DFT results

Cr3Mn intermetallic (Immm) / r2SCAN / net magnetic moment μ 0.00 Bohr magnetons per atom
platinum tin telluride PtSnTe (P213) / r2SCAN shifted to the HSE06 gap / refractive index extrapolated to infinite wavelength 5.24 / electronic dielectric constant 27.4 / refractive index at a wavelength of 589 nm 5.59 / optical absorption edge at 1 μm⁻¹ (direct transitions only) 0.53 eV / calculated offset of the absorption onset above the band gap 0.28 eV / optical absorption edge at 10 μm⁻¹ (direct transitions only) 1.10 eV
Mn8PoO16 (P-1) / r2SCAN+U / density of states at the Fermi level 0.15 per eV per atom
NdPtIn intermetallic (P-62m) / r2SCAN / number of electrons in occupied 5d states per Nd atom 2.2 / occupied Nd 5d band center relative to the Fermi level -2.52 eV / number of electrons in occupied 5d states per Pt atom 9.0 / occupied Pt 5d band center relative to the Fermi level -3.33 eV / number of electrons in occupied 5s states per In atom 1.2 / occupied In 5s band center relative to the Fermi level -5.80 eV